DFT results

crystal & system & method & d$_{min}$(H_ads···Si_surf), nonbonded [Å] & largest-magnitude change in Co-C bond length on adsorption (signed) [Å] & largest change in carbon-carbon bond length on adsorption [Å] \\
\hline
CoCp2 adsorbed on α-cristobalite SiO2(101) with 4.9 F per nm² & coverage 0.61 per nm², intact & r²SCAN+rVV10 & 2.95 & 0.068 & -0.031 \\